Calculated properties

compound & space group & theory & lowest optical-branch frequency at the BZ center (negative for an imaginary mode) [cm⁻¹] \\
\hline
WRuSi & F$\bar{4}$3m & DFT (LDA) & 218.0 \\